Calculated properties

crystal, case, theory, shortest bond from adsorbate H to surface Si [Å]
atomic H adsorbed on Ni/Si-terminated NiSi(111) precovered with 5.2 I per nm², 1.16 nm² cell, rev-vdW-DF2, 1.50